Simulation summary

Compound  Space group  Case  Functional  Remark  Result
monoclinic HfO₂  -  technetium substitutional on hafnium, net magnetization 0 μB (q = -3), 1 μB (q = -4), metastable geometry for q = -3  DD-r²SCAN  one charge is never the lowest (negative U); a lower electronic state was found; the host also self-traps holes; such values missed their lab check  emission width at 0 K (hole capture at charge -4) 0.48 eV
wurtzite GaN  -  vacancy–boron complex (Vac_Ga–B_Ga), μ_tot(q = +1) = 2 μB, μ_tot(q = 0) = 3 μB  HISS  the same atoms are lower as another defect; may be a broken-symmetry spin state; the spin is unsure; such values missed their lab check  emission width at 0 K (electron capture at charge +1) 0.32 eV; emission width at 0 K (hole capture at charge 0) 0.43 eV
InGaZnO4  P2/m  interstitial N, with its cations ordered, net spin 0 μB at charge +3 and 1 μB at charge +2  DD-r²SCAN  an unsure charge correction; such values missed their lab check  emission width at 0 K (electron capture at charge +3) 0.57 eV
beta-Si3N4  P63/m  interstitial Si, net spin 1 μB at charge -3 and 0 μB at charge -4, in a metastable form at charge -3  DD-r²SCAN  an unsure charge correction; such values missed their lab check  emission width at 0 K (hole capture at charge -4) 0.61 eV
4H-SiC  -  interstitial nickel, μ_tot(q = +1) = 1 μB, μ_tot(q = 0) = 0 μB  DFT-HSE06  such values missed their lab check  emission width at 0 K (electron capture at charge +1) 0.38 eV
monoclinic ZrO₂  P2₁/c  rhodium substitutional on zirconium, μ_tot(q = -1) = 0 μB, μ_tot(q = -2) = 1 μB  DD-r²SCAN  one charge is never the lowest (negative U); the host also self-traps holes; such values missed their lab check  emission width at 0 K (hole capture at charge -2) 0.59 eV
alpha-quartz SiO₂  -  boron substitutional on silicon, net magnetization 2 μB (q = +1), 1 μB (q = 0), metastable geometry for q = 0  DD-r²SCAN  the same atoms are lower as another defect; such values missed their lab check  emission width at 0 K (electron capture at charge +1) 0.64 eV
α-Al2O3  R-3c  Hf on Al's site, net spin 0 μB at charge -1 and 1 μB at charge -2  DD-r²SCAN  such values missed their lab check  emission width at 0 K (hole capture at charge -2) 0.70 eV
β-Ga₂O₃  C2/m  arsenic substitutional on oxygen, 3-coordinate O site, mean O–Ga bond length 1.87 Å, spin-only moments 0 μB (charge +1) and 1 μB (charge 0), charge 0 in a higher-lying local minimum  DFT-HSE06  one charge is never the lowest (negative U); the host also self-traps holes; such values missed their lab check  emission width at 0 K (hole capture at charge 0) 0.53 eV
HfZrO₄  Pc  gallium substitutional on hafnium, μ_tot(q = -2) = 1 μB, μ_tot(q = -3) = 0 μB  DFT-HSE06  one charge is never the lowest (negative U); the same atoms are lower as another defect; the host also self-traps holes; such values missed their lab check  emission width at 0 K (hole capture at charge -3) 0.56 eV
diamond cubic Si  Fd3̄m  bismuth at a substitutional site, μ_tot(q = +1) = 0 μB, μ_tot(q = 0) = 1 μB  DD-r²SCAN  depends on the cell's size; such values missed their lab check  emission width at 0 K (electron capture at charge +1) 0.05 eV; emission width at 0 K (hole capture at charge 0) 0.06 eV